Computed values

Formula & Space group & System & Functional & Average Mössbauer isomer shift (IS) referenced to InSb [mm/s] \\
\hline
La$_{6}$Ge$_{2}$Sb$_{3}$Te & C2/m, monoclinic & 121Sb Mössbauer parameters & r2SCAN+rVV10 & 0.89 \\